Calculated properties

formula  space group  method  electronic DOS in a window of about ±0.2 eV centered on the Fermi energy [states/eV per atom]
CaNiPd  #74  MS-PBEl  0.762